Mg7Se6Te (space group R3m) by DFT-r2SCAN => lowest Γ-point phonon frequency excluding acoustic modes (imaginary reported as negative) 25.43 1/cm